First-principles data

## Zr(CH3) adsorbed on Al-terminated D023-ZrAl3(110)
rev-vdW-DF2 results
shortest Zr–Al bond length between adsorbate and surface: 2.78 Å
d(Zr–C) in the adsorbate: 2.23 Å
largest C-H bond length inside the adsorbate: 1.11 Å